First-principles data

Formula, Symmetry, System, Theory, Remark, Result
Ba2InBi, "Amm2, No. 38", "(110) slab, 7.2 Å thick layer", PET-OMAD-S (machine-learned potential), -, surface energy γ 0.36 J/m2
Cd2Ca2AsPCl2, "Pmm2, No. 25", -, revPBE, doubtful: it includes the strain energy of another functional's geometry, ΔH_mix relative to CdCaAsCl (P-6m2) and CdCaPCl (P-6m2) 0.068 meV atom⁻¹